Calculated properties

In_Ti (site 2 of 3) in Li2O13Ti6 (C2/m) (1-in-12 replacement) was studied in HSE06 (remark: doubtful: the cell isn't fully relaxed), where its substitution energy equals 7.61 eV.

Ta3W2 (I4/mmm) was studied in r2SCAN, where its density of states within about 0.4 eV of the Fermi level equals 0.891 states/eV per atom.

Neutral V_O (next to 2 Ru) in Ba4O12Ru3Ta (R-3m) (simulation box of 40 atoms) was studied in PBEsol, where its density of states within about 0.4 eV of the Fermi level equals 0.437 states/eV per atom, its spin polarisation near the Fermi level equals -21.43 %, its net spin moment of the cell equals 4.613 μB and its largest spin moment on one atom equals 0.658 μB.

Within r2SCAN, neutral V_Cu (6-fold site) in BiCu7O12 (Im-3) (simulation box of 40 atoms) is found to have a mean outward shift of the defect site's first shell of neighbours of 0.100 Å and a largest shift of a host atom of 0.422 Å.

Within MACE-MPA-0 (machine-learned potential), Si_In (site 2 of 2) in ordered In0.8Al0.2Sb (F222) (1-in-12 replacement) is found to have a substitution energy of 0.98 eV.

Neutral V_Ga in GaOSr3 (Pm-3m) (pure-element reservoirs, 40-atom supercell) was studied in TM (remark: doubtful: it includes the strain energy of another functional's geometry), where its defect formation energy equals 1.17 eV.

A neutral Cu-on-Si antisite (next to 4 Ir and 1 Si) in Sr2Ir2CuSi3 (Amm2) (32-atom cell) was studied in PBEsol, where its density of states within about 0.4 eV of the Fermi level equals 0.440 states/eV per atom.

LaAl2SnSi (Cmcm) was studied in mBEEF (remark: doubtful: the cell and its end members may not have kept one structure), where its energy of mixing from LaAl2Si2 and LaAl2Sn2 in the I4/mmm structure equals 28.63 meV/atom.

Cs2GeI4(100) (I4/mmm) (film thickness 11.6 Å) was studied in PBEsol, where its electron affinity equals 3.62 eV.

FeIO6Sr(11-20) (P312) (film thickness 10.4 Å) was studied in HSE06 (remark: not the ground state; doubtful: two programs disagree under PBEsol), where its computed band gap equals 2.40 eV.

Within PBEsol+D3, ordered Cd0.4Hg0.4Zn0.2S (Cm) is found to have a computed band gap of 0.54 eV.

SnSi3C (R3m) was studied in r2SCAN+SOC, where its density of states within about 0.2 eV of the Fermi level equals 0.123 states/eV per atom.

Within rev-vdW-DF2, Ir3Si (I4/mcm) is found to have a density of states within about 0.4 eV of the Fermi level of 0.601 states/eV per atom.

RbKScSbTe4 (P2/m) was studied in LDA (remark: doubtful), where its mean electron mass equals 0.19 m_e.

CTi3(010) (Immm) (film thickness 12.5 Å) was studied in HISS (remark: doubtful: it includes the strain energy of another functional's geometry), where its surface energy equals 1.99 J/m2.

Within r2SCAN, ordered In2BiSe0.75S0.25 (C222) is found to have a density of 7.612 g/cm³, a mean distance to the nearest neighbour of 2.875 Å, a lattice constant a of 8.578 Å, a lattice constant b of 11.96 Å, a lattice constant c of 8.605 Å and a mean distance from Se to its 6 nearest neighbours of 2.983 Å.